Simulation summary

With r2SCAN+rVV10, we obtain for a single Y adatom on W(100) (remark: the slab's magnetism may be an artefact) a distance to the nearest W atom (at the easiest hop's saddle) of 2.83 Å, a height above the clean surface's outermost atom (at the easiest hop's saddle) of 2.15 Å, a Bader charge (at the easiest hop's saddle) of 1.23 e and a magnitude of its Hirshfeld spin moment (at the easiest hop's saddle) of 0.22 μB.